DFT (PBEsol) run on hexagonal MgAg3 in P63/mmc finished: calculated band gap = 0.00 eV